vanadium monoselenide (P63/mmc), +1.6% uniaxial strain parallel to [1-100]
functional: PBEsol
remark: not the ground state
magnetic moment per atom: 1.03 Bohr magnetons per atom

Co6Ge3Ni2Si (P3m1)
functional: LDA
magnetic moment per atom: 0.00 Bohr magnetons per atom

LiCrTe2 (P-3m1), spins up-up-down
functional: LDA
magnetic moment per atom: 0.25 Bohr magnetons per atom

GdLaO3 (P63/mmc)
functional: r2SCAN
magnetic moment per atom: 1.40 Bohr magnetons per atom

Ge2Ir2U (I4/mmm), (001) plane strained biaxially by +3%, remaining dimensions unchanged
functional: HSE06
remark: not the ground state
magnetic moment per atom: 0.61 Bohr magnetons per atom

O6Pb2RuTa (P4/mmm)
functional: TM
magnetic moment per atom: 0.10 Bohr magnetons per atom

CrCsP2S7 (C2)
functional: PBEsol
magnetic moment per atom: 0.27 Bohr magnetons per atom

Se6Te2VW3 (P-6m2)
functional: r2SCAN+D3(BJ)
magnetic moment per atom: 0.08 Bohr magnetons per atom